When amorphous B0.64Si0.19Al0.17O1.478N0.078 is calculated with r²SCAN (remark: a learned potential made the glass), the static dielectric constant is 4.04.

When amorphous 60Ta2O5–13.9Nb2O5–26.1ZrO2 (mol%) is calculated with r²SCAN (remark: a learned potential made the glass), the static dielectric constant is 20.4.

When amorphous Ga28Ge27Se45 is calculated with r²SCAN (remark: a learned potential made the glass), the static dielectric constant is 16.1.

When amorphous 53.8SiO2–38.7MgO–7.5Al2O3 (mol%) is calculated with r²SCAN (remark: a learned potential made the glass), the static dielectric constant is 6.73.

We ran r²SCAN on amorphous Ge43As22Sb5Se30 (remark: a learned potential made the glass) and found that its static dielectric constant is 18.0.

We ran r²SCAN on amorphous Ta31Nb30Ti28Hf11 oxide (remark: a learned potential made the glass) and found that its static dielectric constant is 21.3.

We ran r²SCAN on amorphous As20Sn8Te42Se30 (remark: a learned potential made the glass) and found that its static dielectric constant is 23.7.

When amorphous Si0.9Al0.1O0.249N1.134 is calculated with r²SCAN (remark: a learned potential made the glass), the static dielectric constant is 8.54.

When amorphous Si78Al16B6 oxide is calculated with r²SCAN (remark: a learned potential made the glass), the static dielectric constant is 4.23.

We ran r²SCAN on amorphous Ge14Te50Se36 (remark: a learned potential made the glass) and found that its static dielectric constant is 18.3.

When amorphous Si53Y25Al22 oxide is calculated with r²SCAN (remark: a learned potential made the glass), the static dielectric constant is 8.53.

We ran r²SCAN on amorphous 41ZrO2-29SiO2-25HfO2-5TiO2 (mol%) (remark: a learned potential made the glass) and found that its static dielectric constant is 14.3.